Computed values

At the DD-r²SCAN level, rhodium replacing silicon in β-Si$_3$N$_4$ (spin magnetic moments of 1 and 0 μB in charge states -4 and -5, respectively) (remark: an unsure charge correction) shows an ε(5-/4-) − E$_v$ of 6.28 eV and an E$_c$ − ε(5-/4-) of 0.68 eV.

According to DFT-HSE06, gold replacing hafnium in monoclinic HfO$_2$ (spin magnetic moments of 0 and 1 μB in charge states -1 and -2, respectively) has an ε(2-/1-) − E$_v$ of 3.39 eV and an E$_c$ − ε(2-/1-) of 2.33 eV.